Formula & Space group & Functional & Remark & Mixing energy relative to BaLaAu₂Sn₂ and SrLaAu₂Sn₂ in the P3̄m1 structure [meV per atom] \\
\hline
ordered Ba₀.₅Sr₀.₅LaAu₂Sn₂ & No. 12 & WC & doubtful: the cell and its end members may not have kept one structure & 4.319 \\